When a dopant–vacancy pair (La on the Hf site, O vacancy) at the head-to-tail 90° (011) domain wall in the Pca21 phase of HfO2 (a twin that exchanges b and c, by the operation (a,c,b), charge +1, defect at (0, 0, 0) and (0.25, -0.25, -0.25) of the non-polar parent's cell, 3-fold O site, one defect per 74 Å² of wall) is calculated with r²SCAN+rVV10 (remark: not checked against measurements; the periodic cell distorts the wall's potential step; uncorrected for its images' field, which can attract the wall), the absolute domain-to-domain energy difference of the defect is 0.000 eV.
When substitutional nitrogen at the O site in the 180° polarization domain wall lying on (100) in Pca2_1 HfO2 (tetragonal mode in phase across the wall, in-register polar layers, -1 charge state, defect position (0.25, 0.25, 0.25) in nonpolar parent cell units, O site of coordination number 4, one defect every 51 Å² of wall) is calculated with LDA on r²SCAN+rVV10 geometries (remark: not checked against measurements; uncorrected for its images' field, which can attract the wall), the absolute domain-to-domain energy difference of the defect is 0.005 eV.
We ran HSE06 on r²SCAN+rVV10 geometries on substitutional gadolinium at the Hf site in the 180° polarization domain wall lying on (100) in Pca2_1 HfO2 (tetragonal mode in phase across the wall, in-register polar layers, -1 charge state, defect position (0.5, 0, 0.5) in nonpolar parent cell units, one defect every 51 Å² of wall) (remark: not checked against measurements; uncorrected for its images' field, which can attract the wall) and found that its absolute domain-to-domain energy difference of the defect is 0.005 eV.
When substitutional gadolinium at the Hf site in the 180° polarization domain wall lying on (010) in Pca2_1 Hf0.5Zr0.5O2 (wall preserving the tetragonal pattern and polar-layer registry, alternating cation layers stacked along c, defect of charge -1 at (0, 0, 0) in the nonpolar parent cell, one per 53 Å² of wall) is calculated with LDA on r²SCAN+rVV10 geometries (remark: not checked against measurements; uncorrected for its images' field, which can attract the wall), the absolute domain-to-domain energy difference of the defect is 0.000 eV.
When substitutional nitrogen at the O site in the 180° polarization domain wall lying on (010) in Pca2_1 Hf0.5Zr0.5O2 (with the tetragonal pattern kept and the polar layers in register, cations ordered in planes that alternate along c, at +1% biaxial strain across the polar axis, charge -1, defect at (0.25, 0.75, 0.25) of the non-polar parent's cell, 3-fold O site, one defect per 53 Å² of wall) is calculated with r²SCAN+rVV10 (remark: not checked against measurements; uncorrected for its images' field, which can attract the wall), the absolute domain-to-domain energy difference of the defect is 0.021 eV.
We ran r²SCAN+rVV10 on substitutional zirconium at the Hf site in the 180° polarization domain wall lying on (100) in Pca2_1 HfO2 (tetragonal mode in phase across the wall, in-register polar layers, 0 charge state, defect position (0.5, 0, 0.5) in nonpolar parent cell units, one defect every 51 Å² of wall) (remark: not checked against measurements) and found that its absolute domain-to-domain energy difference of the defect is 0.000 eV.
We ran r²SCAN+rVV10 on an O vacancy at the 180° domain boundary on the (100) plane in polar Pca2₁ HfO2 (tetragonal mode in phase across the wall, in-register polar layers, 0 charge state, defect position (0.25, 0.75, 0.25) in nonpolar parent cell units, O site of coordination number 3, one defect every 51 Å² of wall) (remark: not checked against measurements) and found that its absolute domain-to-domain energy difference of the defect is 0.001 eV.
When polar orthorhombic Pca2₁ Hf0.5Zr0.5O2 with Y on an Hf site paired with a vacant O site at the 180° domain wall on (010) (with the tetragonal pattern reversed and the polar layers in register, which is locally Pbca, cations ordered in planes that alternate along c, charge +1, defect at (0, 0, 0) and (-0.25, -0.25, 0.25) of the non-polar parent's cell, 3-fold O site, one defect per 53 Å² of wall) is calculated with LDA on r²SCAN+rVV10 geometries (remark: not checked against measurements; uncorrected for its images' field, which can attract the wall; the defect changes its form as the wall passes), the absolute domain-to-domain energy difference of the defect is 0.001 eV.
When polar orthorhombic Pca2₁ HfO2 with Sr on an Hf site paired with a vacant O site at the 180° domain wall on (010) (with tetragonal displacements continuing across the wall and no slip of the polar layers, defect associate of charge 0 occupying (0, 0, 0) and (0.25, -0.25, 0.25) in reduced coordinates of the nonpolar parent, 3-fold coordinated oxygen site, 53 Å² of wall per associate) is calculated with r²SCAN on r²SCAN+rVV10 geometries (remark: not checked against measurements; the defect partly reverses its neighbours; the defect changes its form as the wall passes), the absolute domain-to-domain energy difference of the defect is 0.929 eV.
When substitutional lanthanum at the Hf site in the 180° polarization domain wall lying on (100) in Pca2_1 Hf0.5Zr0.5O2 (wall preserving the tetragonal pattern and polar-layer registry, alternating cation layers stacked along c, defect of charge -1 at (0, 0, 0) in the nonpolar parent cell, one per 51 Å² of wall) is calculated with r²SCAN on r²SCAN+rVV10 geometries (remark: not checked against measurements; uncorrected for its images' field, which can attract the wall), the absolute domain-to-domain energy difference of the defect is 0.028 eV.
When a dopant–vacancy pair (Al on the Hf site, O vacancy) at the head-to-tail 90° (011) domain wall in the Pca21 phase of HfO2 (a twin that exchanges b and c, by the operation (a,c,b), charge +1, defect at (0, 0, 0) and (0.25, -0.25, -0.25) of the non-polar parent's cell, 3-fold O site, one defect per 74 Å² of wall) is calculated with r²SCAN+rVV10 (remark: not checked against measurements; the periodic cell distorts the wall's potential step; uncorrected for its images' field, which can attract the wall), the absolute domain-to-domain energy difference of the defect is 0.000 eV.
When polar orthorhombic Pca2₁ Hf0.5Zr0.5O2 with Al on an Hf site paired with a vacant O site at the 180° domain wall on (100) (tetragonal pattern: kept, polar layers: in register, cation order: alternating planes along c, defect charge: +1, positions in nonpolar parent cell: (0, 0, 0) and (0.25, -0.25, -0.25), O site coordination: 3, wall area per defect: 51 Å²) is calculated with LDA on r²SCAN+rVV10 geometries (remark: not checked against measurements; uncorrected for its images' field, which can attract the wall), the absolute domain-to-domain energy difference of the defect is 0.331 eV.